Simulation summary

hybrid DFT (HSE06) predicts that K substituting for Rb in orthorhombic RbH2SeI (Pmma) (on 1 of 8 sublattice sites) has a calculated largest spacing between adjacent energy levels near the Fermi level of 4.526 eV and a calculated HOMO-LUMO gap of 4.526 eV.

hybrid DFT (HSE06) predicts that the W(Mo) defect (site 1 of 2) in monoclinic Ta₄NbMo₂C₇ (No. 8) (1 in every 6 substituted) has a substitutional energy of 0.1 eV.

DFT (r2SCAN) predicts that Zr substituting for La in LaPd7 (Fm-3m) (1 in 4) has a cell parameter a of 8.052 angstrom, a ⟨d⟩ from the doped site to its 12 NNs of 2.769 angstrom and a ΔV_atom/V_atom of -1.680 %.

DFT (LDA) gives a neutral S-on-Te antisite (site 2 of 3) in BaAg2SiSTe3 (P1) (32-atom cell, from the pure elements) (remark: doubtful: it includes the strain energy of another functional's geometry) a ΔE_f of -0.7 eV.

DFT (r2SCAN) gives the (010) surface of monoclinic Pb₄SnSe₂Te₃ (No. 8) (6.7 Å thick film) an electron affinity (EA) of 4.0 eV.

r2SCAN+rVV10 predicts that an isolated sheet of silicon diarsenide has an electron affinity (EA) of 3.9 eV.

DFT-PBEsol gives the V(F)× defect in a sheet of YFBr₂ (36 atoms per supercell) a cell spin magnetic moment of 1 Bohr magnetons and a largest single-site spin moment (m_max) of 0.072 Bohr magnetons.

GFN1-xTB (tight binding) gives tetragonal ordered AlAs₀.₅P₀.₅ (No. 123) a volume per atom of 17 A^3/atom.

DFT (r2SCAN) gives the (001) surface of tetragonal CaMg₄Au₂ (No. 136) (4.4 Å thick film) a D(E) averaged from about 0.2 eV below to about 0.2 eV above E_F of 0.461 states/eV per atom.

DFT (r2SCAN) gives the Pt(Ag) defect in tetragonal SrAgCuSi₂ (No. 119) (1 in every 5 substituted) a D(E) averaged from about 0.4 eV below to about 0.4 eV above E_F of 0.331 states/eV per atom.

PET-OMat-S (machine-learned potential) predicts that BaSr2In (P4mm) has a volume per atom of 47 A^3/atom.

rVV10 gives a sheet of Sn3GeSSe7 (Cm) (1 layer) a calculated electronic band gap of 0.4 eV.

hybrid DFT (HSE06) gives the Co(Cu) defect in rhombohedral Sr₂CuO₂At (No. 166) (1 in every 4 substituted) a calculated largest spacing between adjacent energy levels near the Fermi level of 3.085 eV, a calculated HOMO-LUMO gap of 3.085 eV, a cell spin magnetic moment of 2 Bohr magnetons and a largest single-site spin moment (m_max) of 1.985 Bohr magnetons.

GAM predicts that the (101) surface of tetragonal TiRu₃Al₂ (No. 123) (11.4 Å thick film) has a D(E) averaged from about 0.2 eV below to about 0.2 eV above E_F of 0.669 states/eV per atom.

hybrid DFT (HSE06) gives hexagonal Sc₄AlN₃ (No. 194) a D(E) averaged from about 0.4 eV below to about 0.4 eV above E_F of 0.181 states/eV per atom, a Hill-averaged shear modulus G_H of 114.0 GPa, an aggregate Young's modulus Y (VRH) of 272.2 GPa, an elastic constant C11 of 316.8 GPa, an elastic constant C12 of 85.21 GPa and an elastic constant C13 of 58.40 GPa.

HSEsol+SOC gives trigonal BaCaAu₂As₂ (No. 164) a calculated electronic band gap of 0.0 eV.

HSE06+D3(BJ) gives an isolated sheet of monoclinic Nb₂Sn₃S₆Se₄ (No. 8) (thickness of 2 layers) (remark: doubtful) an ionization potential (IP) of 5.8 eV.

optPBE-vdW gives the (100) surface of In3Sn (I4/mmm) (9.4 Å film) a WF of 4.1 eV.

r2SCAN+D3(BJ)-ATM gives the (001) surface of tetragonal Cs₄RuO₄ (No. 87) (5.9 Å thick film) (remark: not the ground state) a largest single-site spin moment (m_max) of 1.164 Bohr magnetons.

DFT (LDA) predicts that the Cu(Ge) defect in tetragonal La₄GeAs₂ (No. 122) (1 in every 4 substituted) (remark: doubtful: it includes the strain energy of another functional's geometry) has a substitutional energy of 2.1 eV.

HSEsol gives the I(Se) defect in tetragonal MgCu₂SnSe₄ (No. 111) (1 in every 16 substituted) (remark: doubtful: the average over energy may be far from the value at the Fermi level itself, and can even change the other way) a D(E) averaged from about 0.4 eV below to about 0.4 eV above E_F of 0.085 states/eV per atom.

DFT (r2SCAN) gives hexagonal AuCu₂ (No. 194) a D(E) averaged from about 0.4 eV below to about 0.4 eV above E_F of 0.300 states/eV per atom.

AM05 predicts that cubic Rh₃Ga (No. 221) (remark: doubtful: it includes the strain energy of another functional's geometry) has an E_form of -0.3 eV per atom.

BEEF-vdW gives the (110) surface of tetragonal Mg₃TiNi₄ (No. 123) (10.5 Å thick film) (remark: doubtful: it includes the strain energy of another functional's geometry) a surface energy per unit area of 1.4 J m⁻².